Nd4Sm2O9 (C2/m) was studied in DFT-r2SCAN, where its bulk modulus B_0 equals 140 GPa.
Cu3Be2B3Te8 (P2221) was studied in DD-RSH-CAM with spin-orbit coupling, where its calculated electronic band gap equals 1.72 eV.
Within r²SCAN+rVV10, Rb2NaLiCa4I12 (C2/m) (remark: with most of the surface rearranged) is found to have an average surface energy of the equilibrium crystal shape of 0.15 J/m^2, a fraction of the Wulff shape covered by the predominant {hkl} family of 58 %, a flatness of the crystal's equilibrium form of 3.01, an elongation of the Wulff polyhedron of 1.04 and a 5 nm particle formation energy of -1.654 eV atom⁻¹.
The (20-21) surface of hexagonal ZrRuAs was studied in DFT-r2SCAN, where its work function equals 3.96 eV.
Within r²SCAN+rVV10, ZnBeTe2 (I-42d) is found to have a calculated electronic band gap of 2.31 eV.
Within DFT-r2SCAN, TlNbO3 (P1) is found to have a density of 7.51 g/cm^3, a formation energy with respect to competing phases of -31 meV atom⁻¹ and a crystal binding energy relative to isolated atoms of 5.71 eV atom⁻¹.
Within DFT-HSE06, Ga12SbAs4P7 (Cm) is found to have a calculated electronic band gap of 1.31 eV.
Within r²SCAN, against HSE06's band edges, a nitrogen substitutional on oxygen (N_{O}) in anhydrous carnotite (KUVO6) is found to have a donor depth below E_c of 2.34 eV, a trap depth of the deepest defect level, relative to the nearest band edge of 1.75 eV and a dopant acceptor level above the VBM of 1.75 eV.